[GGA-PBEsol] AgCuPbY (space group F-43m): volume = 20.1 Å³ per atom
[SevenNet-0 (machine-learned potential)] ZnCuAl4O8 (space group F-43m): volume = 9.8 Å³ per atom